{"compound": "HgNi3O4 (mercury nickel oxide)", "space_group": "P-3m1", "method": "r2SCAN+U", "theoretical smallest direct gap [eV]": 1.44}
{"compound": "ScVN2 (scandium vanadium nitride)", "space_group": "R-3m", "system": "double counting: following, bands: r2scan, kelvin: 600", "method": "r2SCAN+DMFT at 600 K", "magnetic-ion character at the poorer band edge in DMFT, set to 0 if gapless or if a wide band determines the gap [%]": 0.00}
{"compound": "Sr2MoO4 (strontium molybdenum oxide)", "space_group": "I4/mmm", "method": "r2SCAN+U", "shear modulus [GPa]": 72, "Young's modulus E [GPa]": 183}
{"compound": "BeAl2SnN4", "space_group": "Pmn21", "method": "r2SCAN+rVV10", "D_calc [g/cm3]": 4.64, "cohesive energy [eV/atom]": 5.35}
{"compound": "CuOsO3 (copper osmium oxide)", "space_group": "C2/m", "method": "r2SCAN+U", "magnetic moment [Bohr magnetons per atom]": 0.0}
{"compound": "CrAlCoBSe6", "space_group": "P-3", "method": "r2SCAN+rVV10", "formation energy per atom [eV/atom]": -0.6}
{"compound": "intermetallic Sr2HfZn", "space_group": "Cmcm", "method": "r2SCAN", "volume [Å3/atom]": 39}
{"compound": "MnHfO3 (manganese hafnium oxide)", "space_group": "P63cm", "method": "r2SCAN+U", "incompressibility [GPa]": 178}
{"compound": "Cu2PtRuO5 (copper platinum ruthenium oxide)", "space_group": "P-1", "method": "r2SCAN+U", "largest atom-resolved magnetic moment [μ_B]": 1.10, "volume magnetization μ0M [T]": 0.00, "energetic preference for ferromagnetism over the lowest-lying alternative ordering [meV per magnetic atom]": -67}
{"compound": "Sn3Rh3Fe2Ti2Hf", "space_group": "Imm2", "method": "r2SCAN", "shear modulus [GPa]": 63, "Young's modulus E [GPa]": 167}
{"compound": "Sr2TiGeO6", "space_group": "I41/amd", "method": "HSE06", "theoretical band gap Eg [eV]": 3.9}
{"compound": "Nb5HfSc3ZnN10", "space_group": "C2221", "method": "r2SCAN", "formation energy per atom [eV/atom]": -1.6}
{"compound": "TiIrO4 (titanium iridium oxide)", "space_group": "Cmmm", "method": "r2SCAN", "magnetic moment [Bohr magnetons per atom]": 0.0}
{"compound": "Pb3ZrO5 (lead zirconium oxide)", "space_group": "P-1", "method": "r2SCAN+rVV10", "volume [Å3/atom]": 18}
{"compound": "AlCa2Li9NF13", "space_group": "I4mm", "method": "r2SCAN", "shear modulus [GPa]": 56, "Young's modulus E [GPa]": 139}
{"compound": "MgPdV2O6 (magnesium palladium vanadium oxide)", "space_group": "P-1", "method": "r2SCAN+U", "largest atom-resolved magnetic moment [μ_B]": 0.71, "volume magnetization μ0M [T]": 0.00, "energetic preference for ferromagnetism over the lowest-lying alternative ordering [meV per magnetic atom]": -4}
{"compound": "Ir2VO7 (iridium vanadium oxide)", "space_group": "Immm", "method": "r2SCAN+rVV10", "formation energy per atom [eV/atom]": -1.3}
{"compound": "Al2InBeSiN5", "space_group": "P1", "method": "HSE06", "theoretical smallest direct gap [eV]": 4.61, "D_calc [g/cm3]": 4.44, "energy relative to competing phases [meV per atom]": 78}
{"compound": "Li2FeO3 (lithium iron oxide)", "space_group": "P21/c", "method": "r2SCAN+U", "magnetic moment [Bohr magnetons per atom]": 0.0}
{"compound": "intermetallic HfNbFe3Al", "space_group": "R3m", "method": "r2SCAN", "formation energy per atom [eV/atom]": -0.3}
{"compound": "LiBaRuF6 (lithium barium ruthenium fluoride)", "space_group": "P21/c", "method": "r2SCAN", "shear modulus [GPa]": 18, "Young's modulus E [GPa]": 47}
{"compound": "intermetallic LaTbMgAl", "space_group": "F-43m", "method": "r2SCAN", "D_calc [g/cm3]": 5.35, "energy relative to competing phases [meV per atom]": 19, "N(EF) [per eV per atom]": 0.61}
{"compound": "MgAl2Se4 (magnesium aluminum selenide)", "space_group": "Pnma", "method": "r2SCAN", "volume [Å3/atom]": 23}
{"compound": "Fe2GeO5", "space_group": "Pmc21", "system": "(010) slab", "method": "r2SCAN", "surface energy σ [J m⁻²]": 0.7}
{"compound": "CaCu2O2", "space_group": "I41/amd", "system": "light: 405, lifetime: 1, gap: HSE06, bands: semilocal", "method": "a photovoltaic cell's simulation (drift-diffusion, with HSE06's gap and AMSET on r2SCAN's bands)", "PCE under a 405 nm laser [%]": 62.5, "Voc under 405 nm laser irradiation [V]": 2.26, "short-circuit responsivity under a 405 nm laser [mA/W]": 322, "fill factor under 405 nm laser illumination [%]": 86}
{"compound": "intermetallic NbMoSn2", "space_group": "P2/c", "method": "r2SCAN", "magnetic moment [Bohr magnetons per atom]": 0.0}
{"compound": "tetragonal TiBaO3", "system": "(211) slab", "method": "r2SCAN", "surface energy σ [J m⁻²]": 1.0}
{"compound": "NbCrP3", "space_group": "P4/nmm", "method": "r2SCAN+rVV10", "magnetic moment [Bohr magnetons per atom]": 0.0}
{"compound": "LiFeAlH6 (lithium iron aluminum hydride)", "space_group": "P31c", "method": "r2SCAN", "incompressibility [GPa]": 49}
{"compound": "intermetallic ScRuSn2", "space_group": "Cmcm", "method": "r2SCAN", "D_calc [g/cm3]": 6.70, "energy relative to competing phases [meV per atom]": 32, "cohesive energy [eV/atom]": 4.67, "N(EF) [per eV per atom]": 0.20}
{"compound": "Mn3Fe9O16 (manganese iron oxide)", "space_group": "Pm", "method": "r2SCAN+U", "volume [Å3/atom]": 11}
{"compound": "GeS4", "space_group": "P21/c", "system": "non-spin-polarized", "method": "r2SCAN+rVV10", "theoretical smallest direct gap [eV]": 2.67}